Calculated properties

aqueous [Ba(NH3)(H2O)8]²⁺ (capped square antiprismatic, singlet) was studied in B3LYP-D4/C-PCM with 12 explicit outer waters, where its mean coordination bond length ⟨Ba–NH3⟩ equals 2.937 Å, its average barium–water bond length equals 2.905 Å, its number of H-bonds donated by the solute to the outer waters equals 14 and its number of HOH···solute hydrogen bonds from the outer waters equals 5.